NbTiCN [P4mm, #99] was studied in LDA, where its density of states within about 0.2 eV of the Fermi level equals 0.417 states/eV per atom. Within r2SCAN, K3Cl2Br [P-3m1] is found to have a volume of 32.7 Å³/atom. Within r2SCAN, ZnBa<sub>2</sub>H<sub>6</sub> [P-3m1, #164] ((0001) plane strained biaxially by +2.4%) is found to have an energy relative to the unstrained cell of 5.232 meV/atom and a mean in-plane stress, positive in tension of 2.516 GPa. Within PBEsol, Ag<sub>4</sub>HfY [Cmmm, #65] is found to have a bulk modulus of 112 GPa. Within r2SCAN, SnPb<sub>3</sub>S<sub>2</sub>Te<sub>2</sub> [P3m1, #156] (at 6 gigapascals) is found to have a density of 8.087 g/cm³, a mean distance to the nearest neighbour of 2.823 Å and a mean distance from the Pb site to its 4 nearest neighbours of 2.963 Å. Within PBEsol, Na2FeO2 [P-3m1] (remark: not the ground state) is found to have a volume of 14.2 Å³/atom. Within PET-OMAD-S (machine-learned potential), AgNaS [F-43m, #216] is found to have a lowest optical phonon at the zone centre (negative if imaginary) of 100.2 cm⁻¹. Within HSE06, AlPt<sub>4</sub>Ti [Cmmm, #65] is found to have an energy of formation of -0.97 eV/atom. Within HSE06, ordered Ge<sub>2</sub>Te<sub>0.5</sub>Se<sub>0.5</sub>S<sub>2</sub> [P1, #1] (remark: doubtful: it relaxed to a cell whose proportions differ from the given one's by over 8%) is found to have a hole mass (harmonic mean over directions) of 1.621 m_e, a shear modulus (Hill average) of 5.01 GPa, a Young's modulus (Hill average) of 12.35 GPa, a highest zone-centre vibration of the computed cell of 428.0 cm⁻¹, a Poisson's ratio (Hill average) of 0.233 and a longitudinal speed of sound in a polycrystal of 2.208 km/s. PtV<sub>5</sub> [C2/m, #12] was studied in r2SCAN+SOC, where its energy of formation equals -0.33 eV/atom. Cu2CdSnSeTe3 [Cm] (+3% uniaxial strain along [010]) was studied in r2SCAN+SOC, where its density of states within about 0.2 eV of the Fermi level equals 0.023 states/eV per atom, its energy relative to the unstrained cell equals 4.492 meV/atom and its uniaxial stress, positive in tension equals 1.653 GPa. Within HSE06, Al3B2As5 [R3m] is found to have a lattice constant a of 3.755 Å, a lattice constant c of 46.92 Å, a density of 4.149 g/cm³, a mean distance to the nearest neighbour of 2.240 Å, a shortest distance from B to its first shell of neighbours of 2.063 Å and a longest distance from B to its first shell of neighbours of 2.260 Å. Within HSEsol, CrFe4Co [F-43m] (on the lattice of CrFe4Pd) is found to have a net moment of 2.85 μB/atom. Ba2SrCu6Ga3 [C2/m] was studied in r2SCAN, where its calculated band gap equals 0.00 eV. ordered In<sub>0.75</sub>Ga<sub>0.25</sub>Se [R3m, #160] ((0001) plane strained biaxially by -1.5%) was studied in rVV10, where its lowest optical phonon at the zone centre (negative if imaginary) equals 17.90 cm⁻¹. Ta<sub>2</sub>PbO<sub>6</sub> [P4/mmm, #123] was studied in MACE-MPA-0 (machine-learned potential), where its lowest optical phonon at the zone centre (negative if imaginary) equals -60.51 cm⁻¹. CoMn [Pmma, #51] (at 4 gigapascals) was studied in r2SCAN, where its volume equals 9.9 Å³/atom. SnBa<sub>2</sub>SbO<sub>6</sub> [Fm-3m, #225] was studied in PBEsol, where its lowest optical phonon at the zone centre (negative if imaginary) equals -30.93 cm⁻¹. Within r2SCAN+rVV10, Ge<sub>2</sub>TiF<sub>8</sub> [C2/m, #12] (remark: doubtful) is found to have a lattice constant c of 5.024 Å. Within rev-vdW-DF2, WKCsO<sub>2</sub>F<sub>4</sub> [Cm, #8] ((001) plane strained biaxially by +1.5%) is found to have an energy relative to the unstrained cell of 1.318 meV/atom and a mean in-plane stress, positive in tension of 0.815 GPa. Ga<sub>2</sub>Co [P4/mmm, #123] ((110) plane strained biaxially by -1%) was studied in r2SCAN, where its lattice constant a equals 4.087 Å, its lattice constant c equals 2.598 Å, its density equals 7.593 g/cm³, its mean distance to the nearest neighbour equals 2.421 Å, its shortest distance from Co to its first shell of neighbours equals 2.421 Å and its longest distance from Co to its first shell of neighbours equals 2.598 Å. Al<sub>6</sub>Ni<sub>2</sub>FeMn<sub>3</sub> [Cmmm, #65] was studied in PBEsol, where its density equals 5.726 g/cm³, its mean distance to the nearest neighbour equals 2.475 Å, its lattice constant a equals 3.962 Å, its lattice constant b equals 11.90 Å, its lattice constant c equals 6.151 Å and its mean distance from Fe to its 8 nearest neighbours equals 2.453 Å. Cu<sub>2</sub>RaCl<sub>6</sub> [Immm, #71] was studied in PET-MAD-S 1.6 (machine-learned potential) (remark: without LO-TO splitting), where its top optical phonon equals 344 cm-1. Within PET-OMat-S (machine-learned potential), PbIrV [F-43m, #216] is found to have a bulk modulus of 158 GPa.